Simulation summary

We ran transition-state theory on HSE06-D3(BJ)//r2SCAN+rVV10 on the reaction O-H* + HfCl4 → O-HfCl3* + HCl at a full inhibitor layer of butanoic acid (bound by nPrCOOH + OH* → C4H7O2* + H2O; 5.0 per nm²) on amorphous HfO2 with 6.7 OH per nm² (1.19 nm² cell, gas at 10 Pa) (remark: not checked against measurements; a lower path may exist; from a constrained structure, not a true saddle; one patch of a glass that a learned potential made; the final products' energy is unknown; with estimated vibrations) and found that its log10 of the net rate per site in s⁻¹ at 150 °C, ignoring competing reactions is -33.6, its log10 of the net rate per site in s⁻¹ at 250 °C, ignoring competing reactions is -27.4 and its log10 of the net rate per site in s⁻¹ at 350 °C, ignoring competing reactions is -23.2.